AlGaN2 (P3m1) | PBEsol | atomic volume: 11 Å3/atom
Cs$_{3}$K$_{3}$P$_{2}$ (R$\bar{3}$m) | MACE-MPA-0 (machine-learned potential) | heat of formation: 0.0 eV per atom
La$_{3}$B$_{2}$C$_{2}$N$_{2}$ (C2/m) | LDA | calculated bandgap: 0.0 eV
YUO$_{4}$ (P4/mmm), +2.4% biaxial strain in the (001) plane | PBEsol | atomic volume: 13 Å3/atom